scalar-relativistic ωB97M-V run on neutral Mo atom interacting with a neutral Tl atom in vacuum, lowest electronic state found, relative to the separate atoms (remark: not checked against measurements; lacks spin-orbit coupling, which matters here) finished: interaction energy (1.1 Å apart) = 182.8 eV, interaction energy (1.2 Å apart) = 120.9 eV, interaction energy (1.3 Å apart) = 81.43 eV, interaction energy (1.4 Å apart) = 55.48 eV, interaction energy (1.5 Å apart) = 37.77 eV, interaction energy (1.6 Å apart) = 25.38 eV
scalar-relativistic r2SCAN run on neutral As atom interacting with a neutral Cs atom in vacuum, lowest electronic state found, relative to the separate atoms (remark: not checked against measurements) finished: interaction energy (2.2 Å apart) = 1.437 eV, interaction energy (2.4 Å apart) = 0.424 eV, interaction energy (2.6 Å apart) = -0.536 eV, interaction energy (2.8 Å apart) = -1.038 eV
scalar-relativistic MP2 run on neutral Mn atom interacting with a neutral Pt atom in vacuum, lowest electronic state found, relative to the separate atoms (remark: not checked against measurements; lacks spin-orbit coupling, which matters here) finished: interaction energy (1 Å apart) = 146.6 eV, interaction energy (1.1 Å apart) = 89.02 eV, interaction energy (1.2 Å apart) = 53.68 eV, interaction energy (1.3 Å apart) = 32.12 eV, interaction energy (1.5 Å apart) = 11.32 eV, interaction energy (1.6 Å apart) = 6.970 eV
scalar-relativistic PBE0 run on neutral Ar atom interacting with a neutral Nb atom in vacuum, lowest electronic state found, relative to the separate atoms (remark: not checked against measurements) finished: interaction energy (1.2 Å apart) = 57.53 eV, interaction energy (1.3 Å apart) = 39.14 eV, interaction energy (1.4 Å apart) = 26.83 eV, interaction energy (1.5 Å apart) = 18.47 eV, interaction energy (1.6 Å apart) = 12.59 eV, interaction energy (1.8 Å apart) = 5.549 eV
scalar-relativistic ωB97M-V run on neutral Os atom interacting with a neutral Pt atom in vacuum, lowest electronic state found, relative to the separate atoms (remark: not checked against measurements) finished: interaction energy (1 Å apart) = 310.9 eV
scalar-relativistic PBE0 run on an isolated pair of neutral Cd and Lu atoms, lowest electronic state found, relative to the separate atoms (remark: not checked against measurements) finished: interaction energy (2.6 Å apart) = 0.205 eV, interaction energy (2.8 Å apart) = -0.169 eV
scalar-relativistic LDA run on neutral Be atom interacting with a neutral Te atom in vacuum, lowest electronic state found, relative to the separate atoms (remark: not checked against measurements) finished: interaction energy (0.125 Å apart) = 9492.9 eV, interaction energy (0.15 Å apart) = 6929.6 eV, interaction energy (0.2 Å apart) = 4092.3 eV, interaction energy (0.25 Å apart) = 2583.7 eV, interaction energy (0.3 Å apart) = 1704.9 eV, interaction energy (0.35 Å apart) = 1176.2 eV
scalar-relativistic PBE0 run on neutral Al atom interacting with a neutral Tc atom in vacuum, lowest electronic state found, relative to the separate atoms (remark: not checked against measurements) finished: interaction energy (1.1 Å apart) = 62.16 eV, interaction energy (1.2 Å apart) = 39.84 eV, interaction energy (1.3 Å apart) = 25.20 eV, interaction energy (1.4 Å apart) = 15.83 eV, interaction energy (1.5 Å apart) = 9.589 eV, interaction energy (1.6 Å apart) = 5.371 eV